Calculated properties

An O atom (in Cl3H2MoO2; bonded to H and Mo; donating an H bond to O; one of 2 alike) of the adsorbed product of the step O-MoOCl3* + H2O → O-MoCl3(OH)2* (earlier: MoOCl4 binds at O-H and loses Cl as HCl) on α-cristobalite SiO2(101) with 4.9 single silanols per nm² (coverage 0.61 per nm²) was studied in r2SCAN ΔSCF on r2SCAN+rVV10 geometries (remark: its lab check passed, but had no case like this; the product may have lower forms), where its O 1s XPS binding energy referred to the vacuum level of the surface before adsorption and calibrated to a single measured peak equals 537.88 eV, its O 1s core-level shift with respect to the substrate line equals -0.09 eV, its O 1s initial-state shift vs. the substrate line equals 1.31 eV and its core-hole screening contribution to the O 1s BE shift relative to the substrate signal equals -1.40 eV.